Simulation summary

MnCo7 in P4/mmm, +2% biaxial strain parallel to (001) by DFT (PBEsol) => near-Fermi-level density of states (DOS, window half-width ≈ 0.2 eV) 1.265 states/eV per atom, spin polarization near E_F -60.60 %, largest local spin magnetic moment μ_spin 2.848 μ_B, elastic strain energy 3.996 meV/atom, average in-plane normal stress (+ tensile, − compressive) 3.253 GPa
BiCoS3 in P4mm, +2% uniaxial strain along [001] by DFT (PBEsol) => near-Fermi-level density of states (DOS, window half-width ≈ 0.2 eV) 0.754 states/eV per atom, uniaxial stress (+ tensile, − compressive) 0.703 GPa